First-principles data

- orthorhombic La4Ag5Au [Amm2]: HSE06 calculated band gap 0.00 eV
- trigonal CsKRhF6 [P3m1], +1.5% [0001]/[1-100] shear strain: r²SCAN net moment 0.11 μB/atom
- In7Zn5 [Pmm2], on the lattice of In7Sn5: r²SCAN mean distance to the nearest neighbour 2.835 Å, mean distance from the Zn site to its 12 nearest neighbours 3.149 Å
- trigonal Al5InP2As4 [P3m1]: GFN1-xTB (tight binding) volume 22.2 Å³/atom